First-principles data

formula	system	method	remark	out-of-plane IR intensity per cell [km/mol]
hydroxylated α-cristobalite SiO2(101) (single silanols, 4.9 OH/nm²)	band of the Si-O stretch of OH bonded to Si (mixed with the bend of OH bonded to Si; antisymmetric Si-O stretch of OH bonded to Si; 5 modes per cell) at the reacting site before the step Si-O-H* + HfCl4 → Si-O-HfCl3* + HCl (earlier: SiCl4 binds at O-H and loses Cl as HCl, then H2O replaces the grafted group's Cl with OH, releasing HCl (three times)), 1.6 nm² cell	rev-vdW-DF2	not checked against measurements	300